DFT results

We ran r²SCAN on a Ni_Hf center in m-HfO₂ (spin-polarized, total moment 2 μB at charge state 0 and 1 μB at charge state -1) (remark: the spin is unsure; the host also self-traps holes; from an extrapolated curve; such barriers missed their lab check, and real ones can be far lower) and found that its classical hole trapping barrier from configuration-coordinate potential energy curves, defect charge -1 before capture is 0.07 eV and its hole capture barrier from Marcus theory (initial charge state -1) is 0.10 eV.
We ran PBE0-D3(BJ)//ωB97X-D3(BJ) on the gas-phase dissociation SiCl2(OMe2) → SiCl(OMe2) + Cl (remark: not checked against measurements) and found that its bond cleavage energy at 0 K is 4.36 eV.